DFT results

## amorphous In-Ga-O with In:Ga = 1:5, Ga atom (bonded to 5 O at 1.85 to 2.09 Å), quenched, defect-free, sample ID 3
r2SCAN with semicore states results
remark: such values missed their lab check; a learned potential made the glass
gallium-71 quadrupolar coupling C_Q: 15.8 MHz

## amorphous mixed oxide of indium, gallium and zinc in the atomic proportions 1:2:1, Ga atom (bonded to 4 O; 3.26 Å from the defect) at an O vacancy (charge 0; the missing O was bonded to 1 In and 2 Ga; nearest metals Ga at 1.6 Å, Ga at 1.6 Å, In at 2.9 Å, Ga at 3.1 Å and Zn at 3.1 Å)
LAK on r2SCAN geometries results
remark: such values missed their lab check; a learned potential made the glass
gallium-71 quadrupolar coupling C_Q: 16.9 MHz

## amorphous Ga-Zn-O with Ga:Zn = 2:1, Ga atom (bonded to 4 O; 3.01 Å from the defect) at interstitial H (charge -1; as H on metal; nearest metals Zn at 1.7 Å, Ga at 1.7 Å, Ga at 2.8 Å, Ga at 3.0 Å and Ga at 3.4 Å)
LAK on r2SCAN geometries results
remark: such values missed their lab check; a learned potential made the glass; usually not the lowest form at this charge; the sign means little, as η is near 1
gallium-71 quadrupolar coupling C_Q: 8.4 MHz

## amorphous In-Ga-O with In:Ga = 2:1, Ga atom (neighbours O at 1.82, 1.85 and 1.86 Å; H at 1.63 Å; nearest metal Ga at 3.10 Å; 1.63 Å from the defect) at an O vacancy holding two H (charge 0; as two H on metals; the missing O was bonded to 2 In and 2 Ga; nearest metals Ga at 2.0 Å, Ga at 2.0 Å, In at 2.6 Å, In at 2.6 Å and Ga at 3.5 Å)
LAK on r2SCAN geometries results
remark: such values missed their lab check; a learned potential made the glass
gallium-71 quadrupolar coupling C_Q: 12.6 MHz
asymmetry η_Q of the quadrupole coupling tensor: 0.56

## amorphous mixed oxide of indium, gallium and zinc in the atomic proportions 2:1:2, Ga atom (with a share of the trapped electrons; neighbours O at 1.92, 1.93 and 1.94 Å; nearest metal Zn at 2.45 Å; 1.74 Å from the defect) at an O vacancy (charge 0; the missing O was bonded to 1 In, 1 Ga and 1 Zn; nearest metals Ga at 1.7 Å, Zn at 1.8 Å, Zn at 2.6 Å, In at 2.9 Å and Ga at 3.7 Å)
LAK on r2SCAN geometries results
remark: such values missed their lab check; a learned potential made the glass
gallium-71 quadrupolar coupling C_Q: -24.9 MHz
asymmetry η_Q of the quadrupole coupling tensor: 0.33

## amorphous In-Ga-O with In:Ga = 1:2, Ga atom (with a share of the trapped electrons; neighbours O at 1.89, 1.93 and 1.96 Å; nearest metal Ga at 2.63 Å; 1.49 Å from the defect) at an O vacancy (charge 0; the missing O was bonded to 3 Ga; nearest metals Ga at 1.5 Å, Ga at 1.5 Å, Ga at 2.4 Å, Ga at 3.0 Å and Ga at 3.0 Å)
r2SCAN results
remark: such values missed their lab check; a learned potential made the glass
gallium-71 quadrupolar coupling C_Q: 10.4 MHz
asymmetry η_Q of the quadrupole coupling tensor: 0.06

## amorphous Ga2O3 (a-Ga2O3), Ga atom (bonded to 4 O; 3.95 Å from the defect) at interstitial H (charge -1; as H on metal; nearest metals Ga at 1.6 Å, Ga at 2.3 Å, Ga at 3.0 Å, Ga at 3.1 Å and Ga at 3.2 Å)
HSE06 on r2SCAN geometries results
remark: such values missed their lab check; a learned potential made the glass; usually not the lowest form at this charge
gallium-71 quadrupolar coupling C_Q: -20.7 MHz

## amorphous mixed oxide of indium, gallium and zinc in the atomic proportions 2:1:3, Ga atom (bonded to 4 O; 3.34 Å from the defect) at an O vacancy holding one H (charge -1; as H on metal; the missing O was bonded to 1 In, 1 Ga and 1 Zn; nearest metals Zn at 1.7 Å, Ga at 1.7 Å, In at 2.3 Å, In at 2.8 Å and Zn at 3.2 Å)
r2SCAN results
remark: such values missed their lab check; a learned potential made the glass; it may ionize in a larger cell; metals trap two of the electrons, and in HSE06 such forms are almost never as stable as charge +1
gallium-71 quadrupolar coupling C_Q: 18.3 MHz
asymmetry η_Q of the quadrupole coupling tensor: 0.86

## amorphous mixed oxide of indium, gallium and zinc in the atomic proportions 3:2:1, Ga atom (bonded to 5 O; 2.38 Å from the defect) at interstitial H (charge -1; as a hydroxyl; nearest metals Ga at 2.4 Å, Ga at 2.5 Å, In at 2.6 Å, In at 2.9 Å and Ga at 3.3 Å)
r2SCAN results
remark: such values missed their lab check; a learned potential made the glass; metals trap two of the electrons, and in HSE06 such forms are almost never as stable as charge +1; the sign means little, as η is near 1
gallium-71 quadrupolar coupling C_Q: -22.3 MHz
asymmetry η_Q of the quadrupole coupling tensor: 0.90

## amorphous Ga-Zn-O with Ga:Zn = 1:1, Ga atom (bonded to 4 O; 3.09 Å from the defect) at an O vacancy holding one H (charge +1; as H on metal; the missing O was bonded to 2 Ga and 1 Zn; nearest metals Zn at 1.9 Å, Ga at 2.0 Å, Ga at 3.1 Å, Zn at 3.3 Å and Zn at 3.5 Å)
LAK on r2SCAN geometries results
remark: such values missed their lab check; a learned potential made the glass
gallium-71 quadrupolar coupling C_Q: 16.6 MHz

## amorphous Ga-Zn-O with Ga:Zn = 5:1, Ga atom (bonded to 4 O; 3.95 Å from the defect) at interstitial H (charge -1; as a hydroxyl; nearest metals Ga at 2.3 Å, Ga at 2.4 Å, Ga at 2.6 Å, Ga at 2.7 Å and Zn at 3.1 Å)
HSE06 on r2SCAN geometries results
remark: such values missed their lab check; a learned potential made the glass; metals trap two of the electrons
gallium-71 quadrupolar coupling C_Q: 13.4 MHz

## amorphous Ga-Zn-O with Ga:Zn = 1:2, Ga atom (bonded to 4 O; 3.64 Å from the defect) at interstitial H (charge +1; as a hydroxyl; nearest metals Zn at 2.5 Å, Ga at 2.5 Å, Zn at 2.6 Å, Zn at 2.9 Å and Zn at 3.1 Å)
HSE06 on r2SCAN geometries results
remark: such values missed their lab check; a learned potential made the glass
gallium-71 quadrupolar coupling C_Q: -9.8 MHz

## amorphous In-Ga-Zn oxide (In:Ga:Zn = 1:4:1), Ga atom (bonded to 5 O at 1.86 to 2.15 Å), defect-free, quenched sample 4
LAK on r2SCAN geometries results
remark: such values missed their lab check; a learned potential made the glass
gallium-71 quadrupolar coupling C_Q: 20.4 MHz

## amorphous mixed oxide of indium, gallium and zinc in the atomic proportions 3:1:2, Ga atom (bonded to 4 O; 3.95 Å from the defect) at an O vacancy holding two H (charge +2; as one H on metal and a hydroxyl; the missing O was bonded to 1 In and 2 Zn; nearest metals Zn at 1.9 Å, Zn at 2.0 Å, In at 2.1 Å, In at 3.3 Å and Ga at 3.4 Å)
HSE06 on r2SCAN geometries results
remark: such values missed their lab check; a learned potential made the glass
gallium-71 quadrupolar coupling C_Q: 14.9 MHz

## amorphous In-Ga-O with In:Ga = 1:1, Ga atom (neighbours O at 1.84, 1.85, 1.90 and 2.11 Å; H at 1.76 Å; nearest metal Ga at 2.88 Å; 1.76 Å from the defect) at interstitial H (charge -1; as H on metal; nearest metals Ga at 1.8 Å, In at 1.9 Å, In at 3.0 Å, In at 3.6 Å and In at 3.7 Å)
r2SCAN results
remark: such values missed their lab check; a learned potential made the glass; usually not the lowest form at this charge; includes a lasting rearrangement of the glass
gallium-71 quadrupolar coupling C_Q: -17.2 MHz
asymmetry η_Q of the quadrupole coupling tensor: 0.72

## amorphous mixed oxide of indium, gallium and zinc in the atomic proportions 2:3:1, Ga atom (with a share of the trapped electrons; neighbours O at 1.88, 1.90 and 2.02 Å; nearest metal Ga at 2.44 Å; 1.7 Å from the defect) at an O vacancy (charge 0; the missing O was bonded to 2 Ga and 1 Zn; nearest metals Ga at 1.6 Å, Ga at 1.7 Å, Zn at 2.7 Å, Ga at 3.4 Å and Zn at 3.5 Å)
LAK on r2SCAN geometries results
remark: such values missed their lab check; a learned potential made the glass
gallium-71 quadrupolar coupling C_Q: 29.3 MHz
asymmetry η_Q of the quadrupole coupling tensor: 0.47